Calculated properties

## hydroxylated monoclinic HfO2(-111) surface (2.3 terminal OH/nm², 2.3 bridging OH/nm²), Mo atom (in MoO2; bonded to 2 O, and to 3 O of the surface) of the adsorbed product of the step O-H* + O-MoO2Cl* → (O)2MoO2* + HCl (earlier: MoO2Cl2 binds at O-H and loses Cl as HCl), θ = 0.76 nm⁻²
r2SCAN ΔSCF on r2SCAN+rVV10 geometries results
remark: not checked against measurements; the product may have lower forms; less sure for a transition metal in a compound
ΔBE(Mo 3d5/2) vs. Mo bonded to 2 O and 2 Cl in MoO2Cl2(g): -2.61 eV
ΔE_initial(Mo 3d5/2) relative to Mo bonded to 2 O and 2 Cl in MoO2Cl2(g): -1.20 eV
screening part of the molybdenum 3d5/2 core-level shift measured from Mo with 2 O and 2 Cl bonded neighbours in MoO2Cl2 vapour: -1.41 eV

## adsorbate-free Ta(110), Mo atom (bonded to 6 C, and to 2 Ta of the surface) of intact adsorbed Mo(CO)6, θ = 0.81 nm⁻²
RPBE ΔSCF on r2SCAN+rVV10 geometries results
remark: not checked against measurements; less sure for a transition metal in a compound
vacuum-referenced Mo 3d5/2 binding-energy shift from Mo bonded to 6 C in gas-phase molybdenum hexacarbonyl (using the adsorbate-free surface's work function): -1.96 eV

## clean anatase TiO2(101), Mo atom (bonded to O and 4 Cl, and to O of the surface) of intact adsorbed MoOCl4, θ = 0.86 nm⁻²
r2SCAN ΔSCF on r2SCAN+rVV10 geometries results
remark: not checked against measurements; partly dissociated, with a bond stretched by over 18%; at best metastable, as a reacted form is lower; less sure, as electrons probably drifted into a level that the hole pulls down; less sure for a transition metal in a compound
Mo 3d5/2 core-level binding energy shift ΔEB referenced to Mo coordinated by O and 4 Cl in the free MoOCl4 molecule: -1.75 eV
final-state component of the Mo 3d5/2 core-level shift (CLS) vs. Mo bonded to O and 4 Cl in gas-phase MoOCl4: -1.56 eV

## diamond(111):H with one H bonded to every top-layer C, Mo atom (in ClMoO2; bonded to 2 O and Cl, and to C of the surface) of the adsorbed product of the step C-H* + MoO2Cl2 → C-MoO2Cl* + HCl, θ = 1.14 nm⁻²
PBEsol ΔSCF on r2SCAN+rVV10 geometries results
remark: not checked against measurements; the product may have lower forms; less sure, as electrons probably drifted into a level that the hole pulls down; less sure for a transition metal in a compound
ΔBE(Mo 3d5/2) vs. Mo bonded to 2 O and 2 Cl in MoO2Cl2(g): -4.00 eV